Computed values

| Crystal | Space group | System | Functional | Remark | Result |
|---|---|---|---|---|---|
| Ni5(PO4)4 (1-10) surface | P-1 | - | r2SCAN meta-GGA | - | surface formation energy 0.43 J/m² |
| ferric titanate (Fe2TiO5) | Cmcm | start: r²SCAN | spin-polarised G0W0@r²SCAN | - | energy of the lowest unoccupied d state above the CBM (G0W0 from r2SCAN) 0.00 eV |
| AgMn6(P3O10)(P2O7)2 | P2_1/m | - | r²SCAN+U | - | ΔHf -2.38 eV per atom |
| MnFe2B4 (112) surface | Immm | - | RPBE | - | adsorption energy of atomic hydrogen at the GGA-RPBE level -0.38 eV; adsorption energy of atomic nitrogen at the GGA-RPBE level -0.30 eV; hydrogen adsorption energy minus nitrogen adsorption energy calculated with the RPBE functional -0.08 eV |
| FeCo5Ga2 | I4/mmm | - | r²SCAN+rVV10 | - | bulk modulus B 186 GPa |
| LiGdTe2 (01-13) surface | P3m1 | - | r2SCAN meta-GGA | - | surface formation energy 0.35 J/m² |
| Eu7Er8VTe16 | R-3m | - | r²SCAN+rVV10 | 4f moments left out; the magnetic order is undecided | magnetic moment per atom 0.31 μ_B/atom |
| Ti2WPd | P4/mmm | (001) surface | r2SCAN meta-GGA | - | surface formation energy 1.89 J/m² |
| CsRe(PO4)2 | P-3 | - | r2SCAN meta-GGA | - | density ρ 4.45 g cm⁻³; energy relative to the most stable decomposition products 20 meV/atom; energy of cohesion 5.31 eV per atom |
| FeCo8 | I4/mmm | - | r2SCAN meta-GGA | - | magnetic moment per atom 1.94 μ_B/atom |
| LaCuW2O8 | P-1 | - | r2SCAN meta-GGA | - | elongation ratio of the Wulff shape 1.158; flatness of the Wulff construction 1.02; area fraction of the dominant facet family in the Wulff shape 28 %; ⟨γ⟩_Wulff 0.54 J/m²; formation energy E_f of 5 nm NPs -2.405 eV per atom; sphericity of the Wulff shape 0.87 |
| TmCu2Si2 | I4/mmm | (112) surface | r2SCAN meta-GGA | - | surface formation energy 1.57 J/m² |